Within ωB97M-V/SMD//B3LYP-D4, the reaction of H3PO4 with ScF2(H2O)–NHSc(OH)2(H2O) (model compound for ScN) that cleaves the Sc–N linkage in aqueous solution (microsolvated by 3 extra waters, 1 mol/L etchant, metal binds the entering ligand first) (remark: this method missed its lab check; includes the metal's uptake of water; the metal may hold too few waters; forms with a further bridge, which can be much lower, were left out) is found to have a reactant complex (RC) electronic energy relative to infinitely separated reactants of -201.4 kJ mol⁻¹, an electronic energy of the Sc–O bond-forming first transition state with respect to the separated reactants of -198.0 kJ mol⁻¹, an electronic energy of the uncleaved intermediate with a new non-water group attached to the metal, relative to the sum of the isolated reactant energies of -245.7 kJ mol⁻¹, an electronic energy of TS2 (Sc-N bond cleavage and H transfer) relative to the separated reactants of -184.3 kJ mol⁻¹ and a product complex (PC) electronic energy relative to infinitely separated reactants of -293.9 kJ mol⁻¹.
the aqueous cleavage of the Ge-N bond of GeF3-NHGe(OH)3 (a cluster model of the oxidised surface of a nitride of Ge) by acid hydrolysis with H3O⁺ (3 further explicit waters, etchant at 1 mol/L, associative path) was studied in ωB97M-V/SMD//B3LYP-D4 (remark: this method missed its lab check; probably too high, as the hydronium must stay beside the bond), where its reactant complex (RC) electronic energy relative to infinitely separated reactants equals -39.4 kJ mol⁻¹, its electronic energy of the Ge–O bond-forming first transition state with respect to the separated reactants equals -40.9 kJ mol⁻¹, its electronic energy ΔE of the first intermediate (an adduct) with the separated reactants as zero equals -66.9 kJ mol⁻¹, its electronic energy change from the isolated reactants to transition state 2 (hydrogen transfer) equals -53.1 kJ mol⁻¹, its electronic energy of the addition intermediate Int2 relative to the separated-reactant asymptote equals -83.8 kJ mol⁻¹ and its electronic energy of TS3 (H transfer) relative to the separated reactants equals -83.8 kJ mol⁻¹.
the HF-containing peracetic acid (aq) oxidation of the Si-Ge bond of Si(OH)3-GeH3 (SiGe cluster model) (3 extra waters included explicitly, relative to the preassociated etchant at 1 M, multistep oxidation path) was studied in ωB97M-V/SMD//B3LYP-D4 (remark: this method missed its lab check), where its reactant complex (RC) electronic energy relative to infinitely separated reactants equals -49.0 kJ mol⁻¹, its TS1 electronic energy relative to infinitely separated reactants (Si-O bond forming, H transferring) equals 3.1 kJ mol⁻¹, its electronic energy of the adduct intermediate relative to the separated reactants equals -4.9 kJ mol⁻¹, its ΔE_TS2 vs. isolated reactants, Ge-O formation + Si-Ge scission + O-O scission equals 20.7 kJ mol⁻¹ and its product complex (PC) electronic energy relative to infinitely separated reactants equals -549.1 kJ mol⁻¹.
the aqueous oxidation of the Si-P bond of SiH2(OH)-PH2 (a cluster model of phosphorus-doped silicon) by H2O2 with HCl (3 extra waters included explicitly, relative to the preassociated etchant at 1 M, multistep oxidation path) was studied in ωB97M-V/SMD//B3LYP-D4 (remark: this method missed its lab check), where its reactant complex (RC) electronic energy relative to infinitely separated reactants equals -32.2 kJ mol⁻¹, its relative electronic energy of TS1 (Si–O formation and 2 H transfers, separated reactants taken as zero) equals 16.6 kJ mol⁻¹, its electronic energy of the adduct intermediate relative to the separated reactants equals -2.9 kJ mol⁻¹, its second-TS electronic energy referenced to the separated reactants, P-O forms, Si-P breaks, O-O breaks and H transfer equals 47.2 kJ mol⁻¹ and its product complex (PC) electronic energy relative to infinitely separated reactants equals -466.1 kJ mol⁻¹.
the NH3-assisted Si-N hydrolysis step in aqueous etching of SiCN (modeled by the Si(CH3)3-NHSiH3 cluster) (explicit solvation by 3 further H2O, 1 mol dm⁻³ etchant, by an associative mechanism) was studied in ωB97M-V/SMD//B3LYP-D4 (remark: this method missed its lab check), where its reactant complex (RC) electronic energy relative to infinitely separated reactants equals -28.8 kJ mol⁻¹, its electronic energy of the Si–O bond-forming first transition state with respect to the separated reactants equals 50.3 kJ mol⁻¹, its electronic energy of the adduct intermediate relative to the separated reactants equals 42.3 kJ mol⁻¹, its electronic energy of TS2 (Si-N bond cleavage and H transfer) relative to the separated reactants equals 45.5 kJ mol⁻¹ and its product complex (PC) electronic energy relative to infinitely separated reactants equals -65.8 kJ mol⁻¹.
Within ωB97M-V/SMD//B3LYP-D4, HF/H3O⁺ cleavage of the Si-O bond in Si(CH2CH2CF3)(OH)2-OSiH3, a cluster model of a low-k film or silane monolayer, in aqueous solution (explicit solvation by 3 extra waters, 1 molar etchant in preassociated form, associative channel) (remark: this method missed its lab check) is found to have a reactant complex (RC) electronic energy relative to infinitely separated reactants of -44.4 kJ mol⁻¹, a relative electronic energy of TS1 (Si–F formation and 3 H transfers, separated reactants taken as zero) of -11.2 kJ mol⁻¹, an electronic energy ΔE of the first intermediate (an adduct) with the separated reactants as zero of -57.0 kJ mol⁻¹, an electronic energy change from the isolated reactants to transition state 2 (hydrogen transfer) of -22.2 kJ mol⁻¹, an electronic energy of the addition intermediate Int2 relative to the separated-reactant asymptote of -28.8 kJ mol⁻¹ and an electronic energy of TS3 (H transfer) relative to the separated reactants of -24.0 kJ mol⁻¹.
Within ωB97M-V/SMD//B3LYP-D4, the aqueous cleavage of the Sn-O bond of SnF3-OSi(OH)3 (a cluster model of a silicate of Sn) by HCl (3 further explicit waters, etchant at 1 mol/L, its parts already together, a path on which the metal first binds the new group) (remark: this method missed its lab check; includes the metal's uptake of water; the metal may hold too few waters; forms with a further bridge, which can be much lower, were left out) is found to have a reactant complex (RC) electronic energy relative to infinitely separated reactants of -175.3 kJ mol⁻¹, an electronic energy of the Sn–Cl bond-forming first transition state with respect to the separated reactants of -136.8 kJ mol⁻¹, an electronic energy of the first intermediate (bond intact, new non-water ligand on the metal) relative to the separated reactants of -211.1 kJ mol⁻¹, an electronic energy change from the isolated reactants to transition state 2 (hydrogen transfer) of -195.6 kJ mol⁻¹, an Eel(INT2) − Eel(separated reactants) with the bond intact and a new non-H2O ligand on the metal of -202.8 kJ mol⁻¹ and an electronic energy of TS3 (Sn-O bond cleavage) relative to the separated reactants of -166.3 kJ mol⁻¹.
Within ωB97M-V/SMD//B3LYP-D4, wet-etch cleavage of the Si-C bond of SiF3-CH2OH by HF2⁻ in water (cluster stand-in for an as-deposited or plasma-exposed low-k film) (explicit solvation by 3 further H2O, 1 mol dm⁻³ etchant, by an associative mechanism) (remark: this method missed its lab check) is found to have a reactant complex (RC) electronic energy relative to infinitely separated reactants of -29.4 kJ mol⁻¹, an electronic energy ΔE of the first intermediate (an adduct) with the separated reactants as zero of -93.3 kJ mol⁻¹, a relative electronic energy of TS2 (Si-F forming and H transfer) vs. separated reactants of -70.1 kJ mol⁻¹, an electronic energy of the addition intermediate Int2 relative to the separated-reactant asymptote of -92.0 kJ mol⁻¹, an electronic energy of transition state 3, where the silicon–carbon bond breaks and hydrogen is transferred, relative to infinitely separated reactants of 10.6 kJ mol⁻¹ and a product complex (PC) electronic energy relative to infinitely separated reactants of -195.1 kJ mol⁻¹.
Within ωB97M-V/SMD//B3LYP-D4, the aqueous cleavage of the Si-N bond of Si(OH)3-NHSi(OH)3 (a cluster model of silicon nitride) by HF with H3PO4 (3 further explicit waters, etchant at 1 mol/L, its parts already together, associative path) (remark: this method missed its lab check) is found to have a reactant complex (RC) electronic energy relative to infinitely separated reactants of -56.7 kJ mol⁻¹, a relative electronic energy of TS1 (Si–F formation and 2 H transfers, separated reactants taken as zero) of -49.9 kJ mol⁻¹, an electronic energy of the adduct intermediate relative to the separated reactants of -91.1 kJ mol⁻¹, an electronic energy change from the isolated reactants to transition state 2 (Si-N bond dissociation) of -90.3 kJ mol⁻¹ and a product complex (PC) electronic energy relative to infinitely separated reactants of -148.4 kJ mol⁻¹.
the reaction of HCl with Cd(OH)(H2O)2–SeH (model compound for CdSe) that cleaves the Cd–Se linkage in aqueous solution (3 extra explicit H2O, [preassociated etchant] = 1 M, via initial coordination of the entering group to the metal) was studied in ωB97M-V/SMD//B3LYP-D4 (remark: this method missed its lab check; includes the metal's uptake of water; the metal may hold too few waters), where its reactant complex (RC) electronic energy relative to infinitely separated reactants equals -149.1 kJ mol⁻¹, its E(TS1) − E(separated reactants), Cd–Cl made and Cd–O broken equals -135.5 kJ mol⁻¹, its electronic energy of the uncleaved intermediate with a new non-water group attached to the metal, relative to the sum of the isolated reactant energies equals -166.3 kJ mol⁻¹, its electronic energy change from the isolated reactants to transition state 2 (Cd-Se bond dissociation) equals -110.4 kJ mol⁻¹ and its product complex (PC) electronic energy relative to infinitely separated reactants equals -113.7 kJ mol⁻¹.
the rupture of the Si–N linkage upon H2F3⁻ attack on Si(OH)3–NHSi(OH)3 (a molecular model of silicon nitride) in aqueous media (explicit solvation by 3 further H2O, 1 mol dm⁻³ etchant, by an associative mechanism) was studied in ωB97M-V/SMD//B3LYP-D4 (remark: this method missed its lab check), where its reactant complex (RC) electronic energy relative to infinitely separated reactants equals -77.6 kJ mol⁻¹, its TS1 electronic energy relative to infinitely separated reactants (Si-F bond forming, H transferring) equals -47.1 kJ mol⁻¹, its electronic energy of the adduct intermediate relative to the separated reactants equals -115.7 kJ mol⁻¹, its electronic energy of TS2 (Si-N bond cleavage and H transfer) relative to the separated reactants equals -84.1 kJ mol⁻¹ and its product complex (PC) electronic energy relative to infinitely separated reactants equals -140.8 kJ mol⁻¹.
Within ωB97M-V/SMD//B3LYP-D4, the oxidation of the Si–Ge bond in SiGe (modeled as a Si(GeH3)2(OH)-GeH3 cluster) by H2O2 together with F⁻ in aqueous solution (3 extra waters included explicitly, relative to the preassociated etchant at 1 M, multistep oxidation path) (remark: this method missed its lab check) is found to have a reactant complex (RC) electronic energy relative to infinitely separated reactants of -50.3 kJ mol⁻¹, a TS1 electronic energy relative to infinitely separated reactants (Si-O bond forming, H transferring) of 10.2 kJ mol⁻¹, an electronic energy of the adduct intermediate relative to the separated reactants of -1.5 kJ mol⁻¹, a second-TS electronic energy referenced to the separated reactants, Ge-O forms, Si-Ge breaks, O-O breaks and H transfer of 32.8 kJ mol⁻¹ and a product complex (PC) electronic energy relative to infinitely separated reactants of -491.8 kJ mol⁻¹.
the reaction of HCl with MoO2(OH)–OMoO2OH (model compound for MoO3) that cleaves the Mo–O linkage in aqueous solution (3 extra explicit H2O, [preassociated etchant] = 1 M, via initial coordination of the entering group to the metal) was studied in ωB97M-V/SMD//B3LYP-D4 (remark: this method missed its lab check; includes the metal's uptake of water; the metal may hold too few waters; forms with a further bridge, which can be much lower, were left out), where its reactant complex (RC) electronic energy relative to infinitely separated reactants equals -85.7 kJ mol⁻¹, its electronic energy of the Mo–Cl bond-forming first transition state with respect to the separated reactants equals -69.1 kJ mol⁻¹, its electronic energy of the uncleaved intermediate with a new non-water group attached to the metal, relative to the sum of the isolated reactant energies equals -90.7 kJ mol⁻¹, its electronic energy of TS2 (Mo-O bond cleavage and H transfer) relative to the separated reactants equals -44.9 kJ mol⁻¹ and its product complex (PC) electronic energy relative to infinitely separated reactants equals -64.2 kJ mol⁻¹.
Within ωB97M-V/SMD//B3LYP-D4, the cleavage of the Si–Si bond in the Si cluster model SiH(SiH3)2-SiH3 by HF in water (explicit solvation by 4 further H2O, 1 mol dm⁻³ etchant, by an associative mechanism) (remark: this method missed its lab check) is found to have a reactant complex (RC) electronic energy relative to infinitely separated reactants of -21.9 kJ mol⁻¹, a relative electronic energy of TS1 (Si–F formation and 2 H transfers, separated reactants taken as zero) of 29.4 kJ mol⁻¹, an electronic energy of the adduct intermediate relative to the separated reactants of 24.1 kJ mol⁻¹, a ΔE(TS2) relative to separated reactants, Si-Si bond cleavage with H transfer of 72.6 kJ mol⁻¹ and a product complex (PC) electronic energy relative to infinitely separated reactants of -89.5 kJ mol⁻¹.
Within ωB97M-V/SMD//B3LYP-D4, the aqueous oxidation of the Ge-Ge bond of Ge(GeH3)2(OH)-GeH3 (a cluster model of germanium) by H2SO5 (3 further explicit waters, etchant at 1 mol/L, its parts already together, one-step oxidation) (remark: this method missed its lab check) is found to have a reactant complex (RC) electronic energy relative to infinitely separated reactants of -58.7 kJ mol⁻¹ and a product complex (PC) electronic energy relative to infinitely separated reactants of -436.2 kJ mol⁻¹.
Within ωB97M-V/SMD//B3LYP-D4, the rupture of the Si–N linkage upon HF2⁻ attack on SiF3–NHSi(NH2)3 (a molecular model of silicon nitride) in aqueous media (explicit solvation by 3 further H2O, 1 mol dm⁻³ etchant, by an associative mechanism) (remark: this method missed its lab check) is found to have a reactant complex (RC) electronic energy relative to infinitely separated reactants of -44.9 kJ mol⁻¹, an electronic energy of the Si–F bond-forming first transition state with respect to the separated reactants of -40.2 kJ mol⁻¹, an electronic energy ΔE of the first intermediate (an adduct) with the separated reactants as zero of -124.7 kJ mol⁻¹, a TS2 electronic energy referenced to the free reactants (Si-F bond-forming step) of -87.6 kJ mol⁻¹, an electronic energy of the addition intermediate Int2 relative to the separated-reactant asymptote of -132.3 kJ mol⁻¹ and an electronic energy of TS3 (H transfer) relative to the separated reactants of -98.8 kJ mol⁻¹.
the aqueous cleavage of the Si-O bond of Si(OH)3-OGe(OH)3 (a cluster model of SiGe's oxide) by HO2⁻ (keeping its O-O bond) (explicit solvation by 3 further H2O, 1 mol dm⁻³ etchant, by an associative mechanism) was studied in ωB97M-V/SMD//B3LYP-D4 (remark: this method missed its lab check), where its reactant complex (RC) electronic energy relative to infinitely separated reactants equals -97.4 kJ mol⁻¹, its electronic energy of the Si–O bond-forming first transition state with respect to the separated reactants equals -72.1 kJ mol⁻¹, its electronic energy of the adduct intermediate relative to the separated reactants equals -88.7 kJ mol⁻¹, its electronic energy change from the isolated reactants to transition state 2 (Si-O bond dissociation) equals -45.8 kJ mol⁻¹ and its product complex (PC) electronic energy relative to infinitely separated reactants equals -83.8 kJ mol⁻¹.
the aqueous cleavage of the Ge-N bond of GeF3-NH2 (a cluster model of the oxidised surface of a nitride of Ge) by OH⁻ (3 further explicit waters, etchant at 1 mol/L, associative path) was studied in ωB97M-V/SMD//B3LYP-D4 (remark: this method missed its lab check), where its reactant complex (RC) electronic energy relative to infinitely separated reactants equals -33.5 kJ mol⁻¹, its TS1 electronic energy relative to infinitely separated reactants (Ge-O bond forming, H transferring) equals -26.1 kJ mol⁻¹, its electronic energy ΔE of the first intermediate (an adduct) with the separated reactants as zero equals -178.0 kJ mol⁻¹, its TS2 electronic energy referenced to the free reactants (Ge-O bond-forming step) equals -146.8 kJ mol⁻¹, its electronic energy of the addition intermediate Int2 relative to the separated-reactant asymptote equals -154.8 kJ mol⁻¹ and its E_rel of TS3 (2 H transfers, electronic energy, zero at isolated reactants) equals -141.6 kJ mol⁻¹.
the hydrolytic cleavage by H3O⁺(aq) of the Si–O bond in Si(OH)3-OH (no explicit water beyond the model, etchant concentration 1 mol·L⁻¹, associative mechanism) was studied in ωB97M-V/SMD//B3LYP-D4 (remark: this method missed its lab check; with so few waters the separated reactants lie too high, so the etchant seems too reactive), where its reactant complex (RC) electronic energy relative to infinitely separated reactants equals -36.0 kJ mol⁻¹, its electronic energy of the Si–O bond-forming first transition state with respect to the separated reactants equals 13.1 kJ mol⁻¹, its electronic energy of the adduct intermediate relative to the separated reactants equals -20.5 kJ mol⁻¹, its electronic energy change from the isolated reactants to transition state 2 (Si-O bond dissociation) equals 12.4 kJ mol⁻¹ and its product complex (PC) electronic energy relative to infinitely separated reactants equals -35.7 kJ mol⁻¹.
the HF-containing peracetic acid (aq) oxidation of the Ge-Si bond of GeH3-SiH3 (SiGe cluster model) (3 additional explicit water molecules, 1 M preassociated etchant, single-step oxidation) was studied in ωB97M-V/SMD//B3LYP-D4 (remark: this method missed its lab check), where its reactant complex (RC) electronic energy relative to infinitely separated reactants equals -21.5 kJ mol⁻¹, its electronic energy of the transition state relative to the separated reactants (Ge-O forms, Si-O forms, Ge-Si breaks, O-O breaks and H transfer) equals 72.5 kJ/mol and its product complex (PC) electronic energy relative to infinitely separated reactants equals -466.1 kJ mol⁻¹.
the reaction of H3PO4 with Sc(OH)F(H2O)–NHSc(OH)2(H2O) (model compound for ScN) that cleaves the Sc–N linkage in aqueous solution (microsolvated by 3 extra waters, 1 mol/L etchant, metal binds the entering ligand first) was studied in ωB97M-V/SMD//B3LYP-D4 (remark: this method missed its lab check; includes the metal's uptake of water; the metal may hold too few waters; forms with a further bridge, which can be much lower, were left out), where its reactant complex (RC) electronic energy relative to infinitely separated reactants equals -214.2 kJ mol⁻¹, its electronic energy of the Sc–O bond-forming first transition state with respect to the separated reactants equals -205.7 kJ mol⁻¹, its electronic energy of the uncleaved intermediate with a new non-water group attached to the metal, relative to the sum of the isolated reactant energies equals -246.9 kJ mol⁻¹, its electronic energy of TS2 (Sc-N bond cleavage and H transfer) relative to the separated reactants equals -202.6 kJ mol⁻¹ and its product complex (PC) electronic energy relative to infinitely separated reactants equals -307.2 kJ mol⁻¹.
Within ωB97M-V/SMD//B3LYP-D4, the aqueous cleavage of the Si-O bond of SiF3-OH by H3PO4 with H3O⁺ (3 further explicit waters, etchant at 1 mol/L, its parts already together, associative path) (remark: this method missed its lab check) is found to have a reactant complex (RC) electronic energy relative to infinitely separated reactants of -38.8 kJ mol⁻¹, an electronic energy of the Si–O bond-forming first transition state with respect to the separated reactants of -33.7 kJ mol⁻¹, an electronic energy ΔE of the first intermediate (an adduct) with the separated reactants as zero of -59.2 kJ mol⁻¹, an electronic energy change from the isolated reactants to transition state 2 (hydrogen transfer) of -31.2 kJ mol⁻¹, an electronic energy of the addition intermediate Int2 relative to the separated-reactant asymptote of -35.8 kJ mol⁻¹ and an electronic energy of transition state 3, where the silicon–oxygen bond breaks and hydrogen is transferred, relative to infinitely separated reactants of -18.7 kJ mol⁻¹.
the reaction of HCl with Ga(OH)2(H2O)–OGa(OH)2(H2O) (model compound for Ga2O3) that cleaves the Ga–O linkage in aqueous solution (3 extra explicit H2O, [preassociated etchant] = 1 M, via initial coordination of the entering group to the metal) was studied in ωB97M-V/SMD//B3LYP-D4 (remark: this method missed its lab check; includes the metal's uptake of water; the metal may hold too few waters; forms with a further bridge, which can be much lower, were left out), where its reactant complex (RC) electronic energy relative to infinitely separated reactants equals -123.1 kJ mol⁻¹ and its TS1 electronic energy relative to infinitely separated reactants (Ga-Cl bond forming, H transferring) equals -107.6 kJ mol⁻¹.
Within ωB97M-V/SMD//B3LYP-D4, the aqueous-phase reaction of OH⁻/N(CH3)4⁺ with the low-k OSG model cluster Si(CH3)(OH)2–OSi(OH)3 that breaks the Si–O bond (explicit solvation by 3 extra waters, 1 molar etchant in preassociated form, associative channel) (remark: this method missed its lab check) is found to have a reactant complex (RC) electronic energy relative to infinitely separated reactants of -113.9 kJ mol⁻¹, an electronic energy of the Si–O bond-forming first transition state with respect to the separated reactants of -54.8 kJ mol⁻¹, an electronic energy of the adduct intermediate relative to the separated reactants of -75.4 kJ mol⁻¹, an electronic energy change from the isolated reactants to transition state 2 (Si-O bond dissociation) of -52.7 kJ mol⁻¹ and a product complex (PC) electronic energy relative to infinitely separated reactants of -99.2 kJ mol⁻¹.
cleavage of the scandium-nitrogen (Sc-N) bond of the ScN model cluster Sc(OH)2(H2O)-NHSc(OH)2(H2O) by H2O2 in water, the O-O bond of H2O2 remaining whole (microsolvated by 3 extra waters, 1 mol/L etchant, metal binds the entering ligand first) was studied in ωB97M-V/SMD//B3LYP-D4 (remark: this method missed its lab check; includes the metal's uptake of water; the metal may hold too few waters; forms with a further bridge, which can be much lower, were left out), where its reactant complex (RC) electronic energy relative to infinitely separated reactants equals -156.6 kJ mol⁻¹, its TS1 electronic energy relative to infinitely separated reactants (Sc-O bond forming, H transferring) equals -127.5 kJ mol⁻¹, its electronic energy of the uncleaved intermediate with a new non-water group attached to the metal, relative to the sum of the isolated reactant energies equals -163.9 kJ mol⁻¹, its electronic energy of TS2 (Sc-N bond cleavage and H transfer) relative to the separated reactants equals -113.6 kJ mol⁻¹ and its product complex (PC) electronic energy relative to infinitely separated reactants equals -217.0 kJ mol⁻¹.
Within ωB97M-V/SMD//B3LYP-D4, the aqueous cleavage of the Si-N bond of SiCl(OH)2-NHSiH3 (a cluster model of nitride with leftover Cl) by HF with H3PO4 (explicit solvation by 3 extra waters, 1 molar etchant in preassociated form, associative channel) (remark: this method missed its lab check) is found to have a reactant complex (RC) electronic energy relative to infinitely separated reactants of -44.5 kJ mol⁻¹, a TS1 electronic energy relative to infinitely separated reactants (Si-O bond forming, H transferring) of -23.0 kJ mol⁻¹, an electronic energy ΔE of the first intermediate (an adduct) with the separated reactants as zero of -24.7 kJ mol⁻¹, an electronic energy change from the isolated reactants to transition state 2 (hydrogen transfer) of -20.5 kJ mol⁻¹, an electronic energy of the addition intermediate Int2 relative to the separated-reactant asymptote of -54.0 kJ mol⁻¹ and an electronic energy of the third transition state relative to the separated reactants (Si-F forms and 2 H transfers) of -30.1 kJ/mol.
HO2⁻ cleavage of the Si–N bond in Si(NHSiH3)F2–NHSiH3 (Si3N4 cluster model) in aqueous solution, without O–O bond scission (explicit solvation by 3 further H2O, 1 mol dm⁻³ etchant, by an associative mechanism) was studied in ωB97M-V/SMD//B3LYP-D4 (remark: this method missed its lab check), where its reactant complex (RC) electronic energy relative to infinitely separated reactants equals -32.3 kJ mol⁻¹, its electronic energy of the Si–O bond-forming first transition state with respect to the separated reactants equals -25.5 kJ mol⁻¹, its electronic energy ΔE of the first intermediate (an adduct) with the separated reactants as zero equals -106.4 kJ mol⁻¹, its electronic energy change from the isolated reactants to transition state 2 (hydrogen transfer) equals -54.5 kJ mol⁻¹, its electronic energy of the addition intermediate Int2 relative to the separated-reactant asymptote equals -62.5 kJ mol⁻¹ and its electronic energy of TS3 (Si-N bond cleavage) relative to the separated reactants equals -38.7 kJ mol⁻¹.
the aqueous cleavage of the Si-Ge bond of Si(OH)-Ge at a corner of a ten-atom cage cut from silicon and capped with H, as on a (111) face, with Si elsewhere (a cluster model of SiGe) by HF (explicit solvation by 3 further H2O, 1 mol dm⁻³ etchant, by an associative mechanism) was studied in ωB97M-V/SMD//B3LYP-D4 (remark: this method missed its lab check), where its reactant complex (RC) electronic energy relative to infinitely separated reactants equals -34.3 kJ mol⁻¹, its relative electronic energy of TS1 (Si–F formation and 2 H transfers, separated reactants taken as zero) equals 1.8 kJ mol⁻¹, its electronic energy ΔE of the first intermediate (an adduct) with the separated reactants as zero equals -10.7 kJ mol⁻¹, its electronic energy of the bond-cleaved second intermediate (new substituent at the center) measured from the reactants at infinite separation equals -0.1 kJ mol⁻¹, its electronic energy of TS3 (H transfer) relative to the separated reactants equals 8.4 kJ mol⁻¹ and its product complex (PC) electronic energy relative to infinitely separated reactants equals -106.9 kJ mol⁻¹.
H3O⁺-assisted cleavage of the Ga–N bond by HF in water for the Ga(OH)F(H2O)-NHGa(OH)2(H2O) cluster model of GaN (3 extra explicit H2O, [preassociated etchant] = 1 M, via initial coordination of the entering group to the metal) was studied in ωB97M-V/SMD//B3LYP-D4 (remark: this method missed its lab check; includes the metal's uptake of water; the metal may hold too few waters; forms with a further bridge, which can be much lower, were left out), where its reactant complex (RC) electronic energy relative to infinitely separated reactants equals -133.9 kJ mol⁻¹, its electronic energy of the Ga–F bond-forming first transition state with respect to the separated reactants equals -120.2 kJ mol⁻¹, its electronic energy of the uncleaved intermediate with a new non-water group attached to the metal, relative to the sum of the isolated reactant energies equals -151.0 kJ mol⁻¹, its electronic energy of TS2 (Ga-N bond cleavage and H transfer) relative to the separated reactants equals -79.6 kJ mol⁻¹ and its product complex (PC) electronic energy relative to infinitely separated reactants equals -186.2 kJ mol⁻¹.
Within ωB97M-V/SMD//B3LYP-D4, the Ge–H bond of the SiGe model cluster Ge(SiH3)3–H oxidized by aqueous H2O2 in the presence of HCl (3 additional explicit water molecules, 1 M preassociated etchant, single-step oxidation) (remark: this method missed its lab check) is found to have a reactant complex (RC) electronic energy relative to infinitely separated reactants of -19.1 kJ mol⁻¹, an electronic energy of the transition state relative to the separated reactants (Ge-O forms, H-O forms, Ge-H breaks, O-O breaks and H transfer) of 81.9 kJ/mol and a product complex (PC) electronic energy relative to infinitely separated reactants of -417.7 kJ mol⁻¹.
the aqueous cleavage of the Si-Si bond of Si(SiH3)F2-SiH3 (a cluster model of silicon) by F⁻ (1 further explicit water, etchant at 1 mol/L, associative path) was studied in ωB97M-V/SMD//B3LYP-D4 (remark: this method missed its lab check; with so few waters the separated reactants lie too high, so the etchant seems too reactive), where its reactant complex (RC) electronic energy relative to infinitely separated reactants equals -10.7 kJ mol⁻¹, its electronic energy ΔE of the first intermediate (an adduct) with the separated reactants as zero equals -101.0 kJ mol⁻¹, its electronic energy of the bond-cleaved second intermediate (new substituent at the center) measured from the reactants at infinite separation equals -31.6 kJ mol⁻¹ and its product complex (PC) electronic energy relative to infinitely separated reactants equals -214.6 kJ mol⁻¹.
the aqueous cleavage of the Si-Si bond of Si(SiH3)(OH)2-SiH3 (a cluster model of silicon) by OH⁻ (6 further explicit waters, etchant at 1 mol/L, associative path) was studied in ωB97M-V/SMD//B3LYP-D4 (remark: this method missed its lab check), where its reactant complex (RC) electronic energy relative to infinitely separated reactants equals -88.5 kJ mol⁻¹, its relative electronic energy of TS1 (Si–O formation and 2 H transfers, separated reactants taken as zero) equals -28.3 kJ mol⁻¹, its electronic energy ΔE of the first intermediate (an adduct) with the separated reactants as zero equals -73.4 kJ mol⁻¹, its second-transition-state electronic energy ΔE measured from the isolated reactants (Si–Si bond scission) equals -64.8 kJ mol⁻¹, its electronic energy of the bond-cleaved second intermediate (new substituent at the center) measured from the reactants at infinite separation equals -85.3 kJ mol⁻¹ and its electronic energy of TS3 (H transfer) relative to the separated reactants equals -72.3 kJ mol⁻¹.